First-principles data

1. F6Li2V (P42/mnm): r2SCAN+U atomic volume 10.3 Å3/atom
2. Li7NbO6 (R3): DFT-r2SCAN highest lattice vibrational frequency 798 1/cm, highest zone-center longitudinal optical phonon frequency 798 1/cm, average phonon wavenumber 415 1/cm, Debye characteristic temperature from the first moment of the phonon spectrum 797 K, maximum phonon gap 39 1/cm, ZPE 77.2 meV per atom
3. FeGaO5Sr2 (Cmc21): r2SCAN+U and HSE06 maximum longitudinal piezoelectric modulus e 0.54 C/m², largest longitudinal piezoelectric charge coefficient 3.6 pC/N, max. shear d coefficient 5.5 pC/N, absolute value of the hydrostatic piezoelectric modulus dh 3.1 pC/N, largest longitudinal piezoelectric voltage constant 29.9 mV m/N, maximum piezoelectric coupling k² for the thickness mode 1.8 %
4. InAl11O17 (P63/mmc), at 600 K: DFT-r2SCAN median mean free path of heat-carrying phonons 6.7 nm, κ-weighted median phonon speed 4.6 km/s, median heat-carrier lifetime 1.4 ps
5. cubic antiperovskite Ca3OSi, p-type conduction: HSE06 with spin–orbit coupling thermopower S with 1e+18 carriers/cm³ at 900 K 153 uV/K, thermopower S with 1e+19 carriers/cm³ at 900 K 321 uV/K, thermopower S with 1e+20 carriers/cm³ at 900 K 170 uV/K, thermopower S with 1e+21 carriers/cm³ at 900 K 65 uV/K
6. Ag2AsCuO4 (P1), mobile electrons: r2SCAN with spin–orbit coupling (remark: The undoped crystal's own electrons and holes change the coefficient by 10 μV/K or more up to 10¹⁸ per cm³ at 300 K, up to 10¹⁹ at 600 K and up to 10²⁰ at 900 K, and the second set's often at heavier doping and lower temperature too. Those values hang on the gap, and on giving electrons and holes the same relaxation time. r2SCAN usually makes a gap too narrow. HSE06 gives these bands a gap of 1.07 eV) maximum power factor per unit relaxation time (PF/τ) at room temperature 6.4 ×10¹⁰ W/(m K² s), maximum power factor per unit relaxation time (PF/τ) at 600 K 16 ×10¹⁰ W/(m K² s), maximum power factor per unit relaxation time (PF/τ) at 900 K 26 ×10¹⁰ W/(m K² s)
7. wurtz-stannite Cu2MgSe4Si: DFT-r2SCAN phonon-induced slope of Eg(T) at room temperature without thermal expansion -0.23 meV/K, zero-point vibrational correction to the bandgap without lattice expansion -58 meV, vibrational correction to the static bandgap at room temperature without lattice expansion -102 meV
8. AlB2-type B2Cr, T = 300 K: DFT-r2SCAN median mean free path of heat-carrying phonons 300 nm, κ-weighted median phonon speed 5.9 km/s, median heat-carrier lifetime 53 ps
9. InNbTeO5(TeO3) (Pca21), at 600 K: DFT-r2SCAN intragrain lattice thermal conductivity along a for a grain size of 100 nm 1.3 W m⁻¹ K⁻¹, κL along b in a single 100 nm grain 0.75 W m⁻¹ K⁻¹, intragrain lattice thermal conductivity along c for a grain size of 100 nm 1.6 W m⁻¹ K⁻¹
10. Ge2Te3 (P-31m), T = 300 K: r2SCAN+rVV10 median heat-carrier speed in the least thermally conductive direction 1.2 km/s, median τ of heat-carrying phonons along the direction of lowest κ 34 ps
11. BO6Sc3 (Cmc21): DFT-r2SCAN Kurtz–Perry effective second-harmonic generation coefficient dKP 1.66 pm/V, maximum second-order NLO coefficient d for co-polarized fundamental and SH waves 2.75 pm/V, Miller coefficient 0.048 pm/V
12. AlH4Th2 (I4/mcm): r2SCAN with spin–orbit coupling (remark: The undoped crystal's own electrons and holes change the coefficient by 10 μV/K or more up to 10²¹ per cm³ at 300 K, up to 10²¹ at 600 K and up to 10²¹ at 900 K, and the second set's often at heavier doping and lower temperature too. Those values hang on the overlap, and on giving electrons and holes the same relaxation time. r2SCAN can close a real gap. HSE06 gives these bands no gap) Seebeck coefficient at zero doping and T = 300 K 4 uV/K, Seebeck coefficient at zero doping and T = 600 K 6 uV/K, Seebeck coefficient at zero doping and T = 900 K 3 uV/K
13. CaY2Te4 (P2/m): r2SCAN+rVV10 and r2SCAN average LO phonon energy 24 meV
14. Ca2ZnBiSb (Cmc21): r2SCAN+rVV10 and r2SCAN C11 100 GPa, C12 35.4 GPa, C13 26.3 GPa, C22 76.5 GPa, C23 19.3 GPa, C33 50.2 GPa
15. MoSe8W3 (P-6m2), T = 300 K: r2SCAN+rVV10 frequency at which the normalised accumulated lattice thermal conductivity reaches 50% 69 1/cm, frequency at which the normalised accumulated lattice thermal conductivity reaches 90% 112 1/cm
16. Ba2Mg2P3 (C2/m): HSE06 with spin–orbit coupling undoped Seebeck coefficient α at 600 K (scattering rate ∝ DOS) -239 uV/K, undoped Seebeck coefficient α at 900 K (scattering rate ∝ DOS) -219 uV/K